Within PBEsol, Rh_3 cluster on the bare buckled-dimer Ge(100) surface in its p(2×2) cell (lowest-energy structure found, surface reactions included) (remark: the same calculation in r2SCAN+rVV10 missed its lab check; an atom lies within the surface; the lowest form lies wholly beneath the top layer; it reacts with the surface, and a lower structure may well be missing) is found to have a per-atom dissociation energy of the supported cluster into isolated adatoms of -0.46 eV and a formation energy per atom relative to the bulk metal of -0.16 eV.